Calculated properties

rhombohedral Cl6 In1 Li2 Rb1 (space group R-3, No. 148); DFT (PBEsol) (remark: without LO-TO splitting); highest-frequency Γ mode without LO–TO splitting 320 1/cm